Task: estimate the r²SCAN result for an O atom (bonded to 3 Ga; 3.25 Å from the defect) at interstitial H (charge +1; as a hydroxyl; nearest metals Ga at 2.5 Å, Ga at 2.6 Å, Ga at 2.6 Å, Ga at 3.1 Å and Ga at 3.2 Å) in In-Ga-Zn oxide (amorphous, 1:4:1 metal atomic ratio) (remark: such values missed their lab check; a learned potential made the glass).
Answer: ¹⁷O NMR quadrupolar coupling parameter C_Q 6.26 MHz and asymmetry η_Q of the quadrupole coupling tensor 0.31

Task: estimate the ωB97X-D3(BJ) result for the gas-phase protolysis Ti(N(CH3)2)3Cp + HI → Ti(N(CH3)2)2CpI + HN(CH3)2.
Answer: length of the reacting Ti–N bond in the first reactant 1.91 Å, Mayer bond order of the first reactant's reacting titanium–nitrogen bond 1.00, Hirshfeld partial charge on the Ti atom of the first reactant 0.44 e, internuclear distance of the reacting H–I bond in the second reactant 1.61 Å and MBO of the reacting H–I bond in reactant 2 0.99

Task: estimate the PBEsol on r2SCAN geometries result for substitutional Rh on the Ti site (RhTi) in Si2Ti (space group No. 63) (remark: not checked against measurements).
Answer: defect formation energy of dissolved Rh, chemical potentials fixed by bulk Rh and bulk Ti 1.93 eV

Task: estimate the G0W0@ωB97X-D3(BJ)//ωB97X-D3(BJ) result for gaseous GaCl2(OCH2CF3) (name: dichloro(2,2,2-trifluoroethoxo)gallium) (remark: not checked against measurements).
Answer: IE of occupied level 2, numbered from the top with degenerate levels merged 12.0 eV, IE of occupied level 3, numbered from the top with degenerate levels merged 12.2 eV, IE of occupied level 4, numbered from the top with degenerate levels merged 12.7 eV, IE of occupied level 5, numbered from the top with degenerate levels merged 12.8 eV, IE of occupied level 6, numbered from the top with degenerate levels merged 13.6 eV and IE of occupied level 7, numbered from the top with degenerate levels merged 15.0 eV